Computed values

| compound | case | functional | remark | result |
|---|---|---|---|---|
| amorphous InGaZnO4 (cooled at 270 K/ps) | O atom (neighbours Ga at 1.88 Å (which has 4 O), Zn at 2.02 Å (4 O), Zn at 2.07 Å (4 O), In at 2.35 Å (5 O); 2.53 Å from the defect) at interstitial H (charge -1; as H on metal; nearest metals Zn at 1.6 Å, In at 1.8 Å, Ga at 2.5 Å, Zn at 3.0 Å and In at 3.2 Å) | HSE06 ΔSCF on r2SCAN geometries | not checked against measurements; a learned potential made the glass; usually not the lowest form at this charge; without the cell's charged background, about 0.2 eV higher per unit of positive charge | O 1s XPS binding energy shift vs. the mean over O atoms in the defect-free film 0.22 eV |
| low quartz (silicon(IV) oxide) | F dopant on an O site complexed with an As dopant on a Si site (F_O–As_Si), q = 0 | r²SCAN | - | net Bader charge of one oxygen atom located 4.4 Å from the centre of the defect -1.62 e; net Bader charge of one oxygen atom located 4.5 Å from the centre of the defect -1.62 e; net Bader charge of one oxygen atom located 4.7 Å from the centre of the defect -1.62 e; net Bader charge of one silicon atom located 5.0 Å from the centre of the defect 3.23 e |